First-principles data

* AuGaSiF6 [No. 113]: r²SCAN E_form -2.65 eV per atom
* iron vanadium oxide FeVO3 [No. 161]: HSE mean altermagnetic spin-splitting energy calculated with the HSE06 hybrid functional 0.046 eV